formula & space group & system & functional & remark & result & measured \\
\hline
monoclinic HfSi8Ti2Zr & No. 8 & neutral Hf self-interstitial (Hf_i), 24 atoms per supercell & DFT (PBEsol) & doubtful: a label or description may not fit the structure that was computed & density of states within about 0.4 eV of the Fermi level 0.438 states/eV per atom & - \\
rhombohedral IrSeTe & No. 146 & neutral Se vacancy defect (Vac_Se) (site 2 of 2), 24-atom simulation cell, with respect to the elemental phases & vdW-DF-C09 & doubtful: it includes the strain energy of another functional's geometry & formation energy 2.34 eV & - \\
ZrVC2 & P4/mmm & (110) surface, 6.7 Å film & DFT (PBEsol) & - & density of states within about 0.2 eV of the Fermi level 0.360 states/eV per atom & - \\
rhombohedral BiNbO6Sn2 & No. 146 & freestanding sheet, layer number N = 1 & DFT-LDA & - & ionization potential 5.62 eV & - \\
β-Si3N4 & P63/m & (0001) surface, 7.3 Å film & HSE06 hybrid DFT & - & computed smallest direct gap 3.257 eV & bulk Si3N4 (γ, spinel, Fd-3m): band gap = 5.05 eV (direct) \\
2H-S2W & - & P-on-S substitution (P_S), biaxial ε_∥ = +2% on (0001), doping level 1/16 & vdW-DF-C09 & - & computed widest gap near the Fermi level 0.426 eV; computed gap between filled and empty levels 0.000 eV & undoped S2W (layer-type, P63/mmc): band gap = 1.35 eV \\
rhombohedral In2SSe & No. 160 & freestanding sheet, layer number N = 1 & rVV10 & - & mean electron effective mass 0.20 electron masses & - \\
FeTeSe & Pmn21 & - & PET-OMat-S (machine-learned potential) & - & bulk modulus 114 GPa & - \\
orthorhombic CN2NbTi2 & No. 71 & (001) surface, 18.3 Å thick layer & DFT (PBE) & doubtful: it includes the strain energy of another functional's geometry & surface energy 2.44 J/m² & - \\
cubic GdLi & No. 221 & - & PW91 & - & mean Fermi velocity 3.653 10⁵ m/s; largest spin moment on one atom 8.084 μB & - \\
LuScTa2O8 & P2 & Mo substituting for Ta (site 1 of 2), 1 in 4 & r2SCAN meta-GGA & doubtful: it includes the strain energy of another functional's geometry & substitution energy 4.05 eV & - \\
tetragonal GeO2Sn & No. 129 & neutral Ge vacancy defect (Vac_Ge), 32-atom simulation cell, with respect to the elemental phases & SevenNet-0 (machine-learned potential) & doubtful: it includes the strain energy of another functional's geometry & formation energy 0.23 eV & - \\
α-Sn & Fd-3m & - & r2SCAN meta-GGA & - & bulk modulus 43 GPa & bulk modulus = 42.5 GPa (semiconducting form) \\
rhombohedral C3N4Ti7 & No. 160 & Zr-on-Ti substitution (Zr_Ti) (site 6 of 7), Zr doping level: 14.3% & DFT (PBEsol) & - & density of states within about 0.4 eV of the Fermi level 0.306 states/eV per atom & - \\
TiPtSiGe & Pmc21 & (010) surface, 6.5 Å film & PET-OMAD-S (machine-learned potential) & - & surface energy 1.60 J/m² & - \\
tetragonal Ge2SiSn & No. 115 & - & GFN1-xTB (tight binding) & - & energy of mixing from SiGe and SnGe in the F-43m structure -32.04 meV/atom & - \\
monoclinic GaIn3Se2Te2 & No. 8 & freestanding sheet, layer number N = 1 & HSE06 hybrid DFT & doubtful & ionization potential 6.11 eV & - \\
monoclinic FeNi & No. 12 & (100) surface, 16.5 Å thick layer & DFT (PBE) & - & work function 4.84 eV & - \\
Sc6AlInN8 & P2 & - & PET-OMAD-S (machine-learned potential) & - & bulk modulus 204 GPa & - \\
GaSb & I-4m2 & - & AM05 & - & density of states within about 0.2 eV of the Fermi level 0.403 states/eV per atom; mean Fermi velocity 11.91 10⁵ m/s & - \\
CuPt-ordered AsGa2P & No. 160 & neutral As antisite on the P site (As_P), 28-atom simulation cell, with respect to the elemental phases & DFT (PBEsol) & - & formation energy 0.12 eV & - \\
orthorhombic GeSiTaTi & No. 25 & Al-on-Ge substitution (Al_Ge), Al doping level: 12.5% & rev-vdW-DF2 & - & density of states within about 0.4 eV of the Fermi level 0.515 states/eV per atom & - \\
α-MnTe & No. 194 & (10-10) surface, 14.6 Å thick layer & DFT-LDA & not the ground state; doubtful: it includes the strain energy of another functional's geometry & surface energy 0.77 J/m² & - \\
orthorhombic Cd3SSe2 & No. 36 & - & DFT (PBE) & - & lattice constant a 4.323 Å; lattice constant b 22.49 Å; lattice constant c 7.046 Å; density 5.113 g/cm³; mean distance to the nearest neighbour 2.625 Å; shortest distance between two atoms 2.572 Å & - \\